Calculated properties

KPS in P21/m by r²SCAN -> K-site bond length averaged over the 4 nearest neighbours 3.145 Å